formula, space group, system, lab value, method, remark, result
Ga3AlAs4, Cm, -, "Ga0.75Al0.25As (alloy, F-43m): band gap 1.81 eV (film, 300 K, direct, reflectivity)", AM05, -, computed smallest direct gap 0.506 eV
delta-GaSe, P63mc, "sheet, 1 layer", GaSe (phase not stated): ionisation energy 5.4 eV, r2SCAN+D3(BJ)-ATM, -, ionization potential 6.0 eV
GaLuO3, Cm, "neutral Lu vacancy (6-fold site), 30-atom cell, from the pure elements", -, PBEsol, -, formation energy 10.9 eV
GaIn2Se3, -, isolated sheet, -, SCAN, doubtful, ionization potential 6.1 eV
ordered Hf0.5Zr0.5C, "R-3m, #166", "(10-10) surface plane, 3.8 Å thick film", -, PBE, -, computed band gap 0.4 eV
Ge4NbSi2Ta2, "C222, #21", "(001) surface plane, 20.0 Å thick film", -, PBE, -, density of states within about 0.2 eV of the Fermi level 0.586 states/eV per atom
1T-SSeSn, -, "isolated sheet, layer count 4", -, LDA, doubtful, electron affinity 5.4 eV
F4PbSn, "P4/mmm, #123", -, -, PBE, -, shear modulus (Hill average) 20.41 GPa; Young's modulus (Hill average) 56.34 GPa; Poisson's ratio (Hill average) 0.381; longitudinal speed of sound in a polycrystal 4.047 km/s; transverse speed of sound in a polycrystal 1.777 km/s; elastic Debye temperature 231.3 K
Sb2SeTe2, Pm, -, -, PBE+D3(BJ), -, lattice constant a 7.259 Å; lattice constant b 4.189 Å; lattice constant c 10.08 Å; density 6.444 g/cm³; mean distance to the nearest neighbour 2.945 Å; β of the conventional cell 103.9 °
GeSb2Se2Te2, "R3m, #160", -, -, rev-vdW-DF2, -, lattice constant a 4.147 Å; lattice constant c 40.12 Å; density 6.081 g/cm³; mean distance to the nearest neighbour 2.884 Å; mean spacing of the layers 13.37 Å
TaW2, "Fmmm, #69", -, -, PBEsol, -, density of states within about 0.2 eV of the Fermi level 0.451 states/eV per atom; mean Fermi velocity 7.512 10⁵ m/s
Ba3N, "P63/mcm, #193", -, -, r2SCAN+D4, -, density of states within about 0.4 eV of the Fermi level 0.769 states/eV per atom